Simulation summary

Compound & Symmetry & Case & Functional & Remark & Result \\
\hline
trigonal LiNbO3 & - & niobium-site antimony & r2SCAN with HSE06 band edges + a polaron self-interaction correction & the host's gap is unsure; the carriers probably lie mostly on the host's atoms & (0/+) thermodynamic transition level above the valence band edge 1.00 eV; (0/+) thermodynamic transition level below the conduction band edge 4.03 eV \\
gas-phase reaction P(NMe2)3 + HF → PF(NMe2)2 + HNMe2 & - & - & ωB97M-V//PBE0-D3(BJ) & not checked against measurements; the barrier from the reactants' complex may be much higher & ΔH^‡ at 298 K for one step, referenced to isolated reactants 58.9 kJ mol⁻¹; activation Gibbs energy ΔG‡ at 298 K and 1 bar for a single step, with separated reactants as the zero of energy 103 kJ mol⁻¹; activation Gibbs energy ΔG‡ at 500 K and 1 bar for a single step, with separated reactants as the zero of energy 133 kJ mol⁻¹; activation Gibbs energy ΔG‡ at 700 K and 1 bar for a single step, with separated reactants as the zero of energy 163 kJ mol⁻¹ \\
one yttrium atom on free-standing monolayer 1H-MoS2 with a vacancy of one molybdenum and three of its sulfur neighbours (cut from the upper face) & - & adsorption from the upper side, 77 sheet atoms per supercell & HSE06+rVV10 on r2SCAN+rVV10 geometries & - & ε_HOMO relative to E_vac on the atom's side -5.90 eV; E_LUMO vs. vacuum level on the side with the atom -5.13 eV \\
the aqueous cleavage of the Si-N bond of SiH2(NH2)-NHSiH3 (a cluster model of hydrogen-rich nitride or polysilazane) by HF & - & 3 further explicit waters, etchant at 1 mol/L, associative path & ωB97M-V/C-PCM//B3LYP-D4 & this method missed its lab check; probably overstates the barrier, as another protonated group would leave first; ωB97M-V's Si-N barriers are far below those from measured etch rates & free energy of activation ΔG_act (25 °C, max. rise from reactants or any prior minimum) 63.2 kJ mol⁻¹; lg(k/s⁻¹) per bond from Eyring theory at 25 °C and c(etchant) = 1 mol/L 1.7 \\
methanol/Pt(111) adsorption system with a clean substrate surface & - & molecular adsorbate, areal density 0.94 nm⁻² & r2SCAN+rVV10 & this method missed its lab check & adsorption energy E_ads (negative = exothermic) -0.71 eV \\
an isolated pair of neutral He and Zn atoms & - & lowest electronic state found, classical scattering by the repulsive part of the potential, by centre-of-mass energy & scalar-relativistic LDA & not checked against measurements & σMT(E = 100 eV) 1.24 Å²; σMT(E = 300 eV) 0.584 Å²; σMT(E = 1000 eV) 0.230 Å²; σMT(E = 3000 eV) 0.0831 Å² \\
gas-phase reaction HfI4 + Si(OH)(NH2)3 → Hf(OSi(NH2)3)I3 + HI & - & second reactant: a molecular model of a silanol on nitride; surface modeled: silicon nitride & r2SCAN-D4//ωB97X-D3(BJ) & not checked against measurements; the new group bends back onto the metal, which a surface may not allow & enthalpy of reaction at 298 K -58.8 kJ mol⁻¹ \\
2-atom W cluster on TiN(111), with a full layer of O in the places of the next N, and H on one O in three & - & lowest total energy among the structures sampled, no cluster-surface reaction & r2SCAN+rVV10 & this method missed its lab check; rests on an intact structure that is metastable against reacting with the surface; an idealized termination & energy released per atom when isolated adatoms aggregate into the cluster (positive if exothermic) 0.76 eV; energy cost of splitting off one atom as an isolated adatom 1.52 eV; energy per atom relative to the bulk metal 5.08 eV; per-atom atomisation energy of the adsorbed cluster into gas-phase atoms, leaving the clean slab 3.28 eV \\
SiH2Br(ads) → SiHBr(ads) + H(ads) on Si-terminated Mo3Si(110) & - & - & harmonic transition-state theory on optB88-vdW//rev-vdW-DF2 & the same calculation in rev-vdW-DF2 missed its lab check on barriers & log₁₀ of the forward rate constant kf (s⁻¹) at 200 °C 9.2; log₁₀ of the forward rate constant kf (s⁻¹) at 300 °C 9.9; log₁₀ of the forward rate constant kf (s⁻¹) at 400 °C 10.4; log10 of the reverse rate constant in s⁻¹ at 300 °C, per site at unit coverages 11.8 \\
polar orthorhombic (Pca21) HfO2 with Fe on 6.25% of the cation sites and compensating vacancies on 1.56% of the O sites & - & zero stress, single Hf30Fe2O63 SQS, homogeneous polarization switching via Pbcm, O ions crossing the cation planes & r2SCAN meta-GGA & the same calculation in r2SCAN+rVV10 missed its lab check; real films switch at far lower fields & homogeneous-switching coercive field from the path's steepest slope, forward 16.7 MV/cm; theoretical intrinsic coercivity from the steepest slope of the polarization-reversal path, backward 16.5 MV/cm \\
oxygen vacancy near the Si4O5N2/Si(001) interface & - & 4.7 Å into the amorphous Si4O5N2 from interface 1, total charge 0, reaction: among the atoms of Si-Si + a free H atom, a step that forms Si-H & HISS & one path at one site in one model; the start was held apart, and is no minimum; not checked against measurements & energy of the initial state relative to the neutral site alone and a free H atom 0.06 eV \\
12.5 cat.% Nb-doped tetragonal ZrO2 (P42/nmc) with compensating vacancies on 3.12% of cation sites & - & cell and ions relaxed to zero stress, single Zr27Nb4O64 SQS cell & DFT-LDA & not checked against measurements & shortest cell edge in the pseudocubic setting 5.015 angstrom; median of the three pseudocubic lattice parameters 5.022 angstrom; max(apc, bpc, cpc) 5.130 angstrom \\
monoclinic HfO2 & P21/c & Na on Hf's site, net spin 3 μB at charge +2 and 2 μB at charge +1 & HISS & the spin is unsure; the same atoms are lower as another defect; such values missed their lab check & 1D effective phonon energy ħΩ, charge +2, +2/+1 CCD 27 meV; reorganisation energy λ for q = +1, starting at the q = +2 equilibrium geometry 1.50 eV; Huang-Rhys parameter for charge state +1, from the relaxed geometry of charge state +2 45; 1D effective phonon energy ħΩ, charge +1, +2/+1 CCD 29 meV; PL band width W(0 K) for electron capture by the +2 state 0.57 eV \\
dimer-reconstructed Si(100)-(2×1) surface with each dimer atom capped by one H & - & etch step (*Si)2(*SiH)SiH + HBr(g) → (*Si)2(*SiH)SiBr + H2(g) (HBr replacing H), cell area 1.18 nm² & HSE06-D3(BJ)//r2SCAN+rVV10 & r2SCAN+rVV10 missed its lab check on barriers & activation energy from the adsorbed state 1.14 eV; ETS relative to the separated reactants 0.89 eV; ETS − E_products(ads) 1.89 eV; overall energy barrier, desorption included (largest energy rise from any state to any later state) 1.14 eV \\
MgO & - & magnesium-site erbium, net charge +1 e & r2SCAN meta-GGA & - & distance between Er and its 6 nearest O neighbours 2.17 angstrom; radial force constant kr between Er and each of its 6 nearest O neighbours 6.4 eV/Å² \\
gaseous C12H24Si3 (SMILES C[Si](C)(C)C#C[Si](C)(C)C#C[Si](C)(C)C) & - & from the crystal with space group Fdd2, 2 formula units per primitive cell & rev-vdW-DF2 & - & magnitude of the molecular dipole 0.26 D; mean Si-C bond length 1.863 angstrom \\